- reaction Ni(EtCp)2(g) + 2 SiH3N(CH3)2(g) → NiSi2(s) + 2 cyclo[C(CHCH3)CHCHCHCH](g) + 2/7 cyclo[C(CCH2)CHCHCHCH](g) + 2 HCN(g) + 57/7 H2(g): r²SCAN+rVV10//rev-vdW-DF2 (remark: this method missed its lab check, putting depositions too far uphill) ΔE_el for the reaction 7.35 eV, reaction free energy at 200 °C with each gas at 1 bar 0.17 eV, reaction free energy at 300 °C with each gas at 1 bar -1.03 eV, reaction free energy at 400 °C with each gas at 1 bar -2.25 eV
- reaction Cu(hfac)2(g) + 2 Al(CH3CH(CH2)CH3)3(g) → CuAl2(s) + 4/7 Hhfac(g) + 6/7 CF2CCHCCF(g) + 6 CH3C(CH2)CH3(g) + 20/7 CO(g) + 6 HF(g), Hhfac: hexafluoroacetylacetone (enol), hfac: hexafluoroacetylacetonate: optB88-vdW//rev-vdW-DF2 (remark: this method missed its lab check, putting depositions too far uphill) ΔE_el for the reaction 7.68 eV, reaction free energy at 200 °C with each gas at 1 bar -3.45 eV, reaction free energy at 300 °C with each gas at 1 bar -5.58 eV, reaction free energy at 400 °C with each gas at 1 bar -7.70 eV
- the reaction Ni(tmeda)Cl2(g) + 5/3 Al(CH3)3(g) → NiAl(s) + 2/3 AlCl3(g) + tmeda(g) + 5/2 C2H4(g) + 5/2 H2(g), tmeda: tetramethylethylenediamine: RPBE//rev-vdW-DF2 (remark: this method missed its lab check, putting depositions too far uphill) ΔE_el for the reaction -0.32 eV, reaction free energy at 200 °C with each gas at 1 bar -3.03 eV, reaction free energy at 300 °C with each gas at 1 bar -3.49 eV, reaction free energy at 400 °C with each gas at 1 bar -3.95 eV
- the reaction 5 MoH2Cp2(g) + 3 SiCl4(g) + 11 H2(g) → Mo5Si3(s) + 5 CpH(g) + 15/2 C2H4(g) + 5 C2H2(g) + 12 HCl(g): r²SCAN+rVV10//rev-vdW-DF2 (remark: this method missed its lab check, putting depositions too far uphill) ΔE_el for the reaction 18.25 eV, reaction free energy at 200 °C with each gas at 1 bar 9.14 eV, reaction free energy at 300 °C with each gas at 1 bar 7.10 eV, reaction free energy at 400 °C with each gas at 1 bar 5.11 eV
- reaction Ti(CH3CH(CH3)O)4(g) + 2 Al(CH3)3(g) → TiAl(s) + Al(CH3CH(CH3)O)(CH3)2(g) + 5/6 CH3CH2CH3(g) + 13/6 CH3CHCH2(g) + 1/3 CH3CCH(g) + 3 CO(g) + 6 H2(g): optB88-vdW//rev-vdW-DF2 (remark: this method missed its lab check, putting depositions too far uphill) ΔE_el for the reaction 10.73 eV, reaction free energy at 200 °C with each gas at 1 bar 2.77 eV, reaction free energy at 300 °C with each gas at 1 bar 1.41 eV, reaction free energy at 400 °C with each gas at 1 bar 0.04 eV
- reaction 1/2 Ni(s) + HI(g) → 1/2 NiI2(s) + 1/2 H2(g): optB88-vdW//rev-vdW-DF2 (remark: not checked against measurements) ΔE_el for the reaction -0.70 eV, reaction free energy at 200 °C with each gas at 1 bar -0.25 eV, reaction free energy at 300 °C with each gas at 1 bar -0.16 eV, reaction free energy at 400 °C with each gas at 1 bar -0.08 eV
- 3 Ni(CO)₄ + Al(CH₃)₃ → Ni₃Al + 12 CO + 3 CH₃ (Ni₃Al solid, all other species gaseous): r²SCAN+rVV10//rev-vdW-DF2 (remark: this method missed its lab check, putting depositions too far uphill) ΔE_el for the reaction 12.07 eV, reaction free energy at 200 °C with each gas at 1 bar 4.14 eV, reaction free energy at 300 °C with each gas at 1 bar 2.66 eV, reaction free energy at 400 °C with each gas at 1 bar 1.20 eV
- reaction Sc(N(CH3)2)3(g) + SiH3CH3(g) → ScSi(s) + 3 CH3NCH2(g) + 5/2 H2(g) + CH4(g): RPBE//rev-vdW-DF2 (remark: this method missed its lab check, putting depositions too far uphill) ΔE_el for the reaction 2.09 eV, reaction free energy at 200 °C with each gas at 1 bar -1.11 eV, reaction free energy at 300 °C with each gas at 1 bar -1.68 eV, reaction free energy at 400 °C with each gas at 1 bar -2.26 eV
- reaction 11/3 Ni2Al3(s) + Ni(tmeda)Cl2(g) → 2/3 AlCl3(s) + 25/3 NiAl(s) + 2 AlN(s) + 2 C(s) + 4 CH4(g), tmeda: tetramethylethylenediamine: RPBE//rev-vdW-DF2 (remark: this method missed its lab check, putting depositions too far uphill) ΔE_el for the reaction -9.16 eV, reaction free energy at 200 °C with each gas at 1 bar -11.55 eV, reaction free energy at 300 °C with each gas at 1 bar -11.96 eV, reaction free energy at 400 °C with each gas at 1 bar -12.36 eV
- reaction 5 Sc(N(CH3)2)3(g) + 9/2 SiCl4(g) → Sc5Si3(s) + 11 CH3NCH2(g) + 3/2 SiCl2(g) + 4 HCN(g) + 4 CH4(g) + 15 HCl(g): RPBE//rev-vdW-DF2 (remark: this method missed its lab check, putting depositions too far uphill) ΔE_el for the reaction 25.93 eV, reaction free energy at 200 °C with each gas at 1 bar 5.13 eV, reaction free energy at 300 °C with each gas at 1 bar 1.36 eV, reaction free energy at 400 °C with each gas at 1 bar -2.41 eV
- reaction Ru(acac)2(CO)2(g) + 2 Al(CH3)3(g) → Ru(s) + 2 Al(acac)(CH3)2(g) + CH3CCH(g) + HCHO(g) + 1/2 O2(g), acac: acetylacetonate: rev-vdW-DF2 (remark: this method missed its lab check, putting depositions too far uphill) ΔE_el for the reaction 0.52 eV, reaction free energy at 200 °C with each gas at 1 bar -0.41 eV, reaction free energy at 300 °C with each gas at 1 bar -0.59 eV, reaction free energy at 400 °C with each gas at 1 bar -0.77 eV
- reaction ZrCpCl3(g) + 2 SiH4(g) → ZrSi2(s) + CpH(g) + 2 H2(g) + 3 HCl(g): optB88-vdW//rev-vdW-DF2 (remark: this method missed its lab check, putting depositions too far uphill) ΔE_el for the reaction 3.71 eV, reaction free energy at 200 °C with each gas at 1 bar 1.99 eV, reaction free energy at 300 °C with each gas at 1 bar 1.65 eV, reaction free energy at 400 °C with each gas at 1 bar 1.31 eV
- reaction Pt(CH₂CHCH₂)₂(g) + H₂O₂(g) → Pt(s) + 2 CH₂CCH₂(g) + 2 H₂O(g): RPBE//rev-vdW-DF2 (remark: this method missed its lab check, putting depositions too far uphill) ΔE_el for the reaction -1.59 eV, reaction free energy at 200 °C with each gas at 1 bar -3.33 eV, reaction free energy at 300 °C with each gas at 1 bar -3.65 eV, reaction free energy at 400 °C with each gas at 1 bar -3.98 eV
- reaction Ni(tmeda)Cl2(g) + 2 AlH3(N(CH3)3)(g) → Ni(s) + 2 AlCl(g) + 2 N(CH3)3(g) + 2 C2H2(g) + 2 HCN(g) + 8 H2(g), tmeda: tetramethylethylenediamine: RPBE//rev-vdW-DF2 (remark: this method missed its lab check, putting depositions too far uphill) ΔE_el for the reaction 8.90 eV, reaction free energy at 200 °C with each gas at 1 bar -1.71 eV, reaction free energy at 300 °C with each gas at 1 bar -3.56 eV, reaction free energy at 400 °C with each gas at 1 bar -5.43 eV
- reaction MoO2(acac)2(g) + 11/3 O3(g) → Mo(s) + 10 CO(g) + 7 H2O(g), acac: acetylacetonate: optB88-vdW//rev-vdW-DF2 (remark: this method missed its lab check, putting depositions too far uphill) ΔE_el for the reaction -14.55 eV, reaction free energy at 200 °C with each gas at 1 bar -24.32 eV, reaction free energy at 300 °C with each gas at 1 bar -26.23 eV, reaction free energy at 400 °C with each gas at 1 bar -28.11 eV
- reaction WBr₅(g) + 5/2 CH₃CH₂OH(g) → W(s) + 5/2 CH₃CHO(g) + 5 HBr(g), per W atom deposited: optB88-vdW//rev-vdW-DF2 (remark: this method missed its lab check, putting depositions too far uphill) ΔE_el for the reaction 3.40 eV, reaction free energy at 200 °C with each gas at 1 bar 0.01 eV, reaction free energy at 300 °C with each gas at 1 bar -0.54 eV, reaction free energy at 400 °C with each gas at 1 bar -1.10 eV
- reaction 2 MoOCl4(g) + 2 SiH3CH3(g) → MoSi2(s) + MoO2Cl2(g) + 3 Cl2(g) + 3 H2(g) + 2 CH3(g): rev-vdW-DF2 (remark: this method missed its lab check, putting depositions too far uphill) ΔE_el for the reaction 8.87 eV, reaction free energy at 200 °C with each gas at 1 bar 5.54 eV, reaction free energy at 300 °C with each gas at 1 bar 4.94 eV, reaction free energy at 400 °C with each gas at 1 bar 4.33 eV
- reaction 3 MoF6(g) + 7 SiH3CH3(g) → Mo3Si(s) + 6 SiF3CH3(g) + 21/2 H2(g) + CH3(g): rev-vdW-DF2 (remark: this method missed its lab check, putting depositions too far uphill) ΔE_el for the reaction -19.56 eV, reaction free energy at 200 °C with each gas at 1 bar -23.83 eV, reaction free energy at 300 °C with each gas at 1 bar -24.63 eV, reaction free energy at 400 °C with each gas at 1 bar -25.46 eV
- the reaction Cu(hfac)(cod)(g) + 2/3 [AlH(CH3)2]3(g) → CuAl(s) + Al(hfac)(CH3)2(g) + cod(g) + 2 CH4(g), cod: 1,5-cyclooctadiene, hfac: hexafluoroacetylacetonate: r²SCAN+rVV10//rev-vdW-DF2 (remark: this method missed its lab check, putting depositions too far uphill) ΔE_el for the reaction -3.00 eV, reaction free energy at 200 °C with each gas at 1 bar -4.28 eV, reaction free energy at 300 °C with each gas at 1 bar -4.56 eV, reaction free energy at 400 °C with each gas at 1 bar -4.83 eV
- reaction Ti(CH3)2Cp2(g) + 3/4 N2H4(g) → TiN(s) + 2 CpH(g) + 1/12 N2(g) + 2 CH3(g) + 1/3 NH3(g): rev-vdW-DF2 (remark: this method missed its lab check, putting depositions too far uphill) ΔE_el for the reaction 1.21 eV, reaction free energy at 200 °C with each gas at 1 bar -1.16 eV, reaction free energy at 300 °C with each gas at 1 bar -1.57 eV, reaction free energy at 400 °C with each gas at 1 bar -1.98 eV
- the reaction Rh(CH2CHCH2)3(g) + 17/2 O3(g) → Rh(s) + 9 CO2(g) + 15/2 H2O(g): r²SCAN+rVV10//rev-vdW-DF2 (remark: this method missed its lab check, putting depositions too far uphill) ΔE_el for the reaction -69.25 eV, reaction free energy at 200 °C with each gas at 1 bar -73.45 eV, reaction free energy at 300 °C with each gas at 1 bar -74.41 eV, reaction free energy at 400 °C with each gas at 1 bar -75.35 eV
- the reaction 5 Ti(C6H6)2(g) + 6 SiH3Cl(g) → Ti5Si3(s) + 10 C6H6(g) + 3 SiH2Cl2(g) + 6 H2(g): r²SCAN+rVV10//rev-vdW-DF2 (remark: this method missed its lab check, putting depositions too far uphill) ΔE_el for the reaction -6.32 eV, reaction free energy at 200 °C with each gas at 1 bar -10.97 eV, reaction free energy at 300 °C with each gas at 1 bar -11.91 eV, reaction free energy at 400 °C with each gas at 1 bar -12.86 eV
- reaction Cu(P(CH3)3)Cp(g) + 1/2 H2(g) → Cu(s) + CpH(g) + P(CH3)3(g): rev-vdW-DF2 (remark: this method missed its lab check, putting depositions too far uphill) ΔE_el for the reaction -0.36 eV, reaction free energy at 200 °C with each gas at 1 bar -0.66 eV, reaction free energy at 300 °C with each gas at 1 bar -0.72 eV, reaction free energy at 400 °C with each gas at 1 bar -0.79 eV
- reaction HfCp2Cl2(g) + 0.7674 Si2H6(g) → HfSi(s) + 1.581 CpH(g) + 0.5349 SiCl2(g) + 1.047 C2H4(g) + 0.9302 HCl(g): RPBE//rev-vdW-DF2 (remark: this method missed its lab check, putting depositions too far uphill) ΔE_el for the reaction 2.65 eV, reaction free energy at 200 °C with each gas at 1 bar 1.04 eV, reaction free energy at 300 °C with each gas at 1 bar 0.69 eV, reaction free energy at 400 °C with each gas at 1 bar 0.35 eV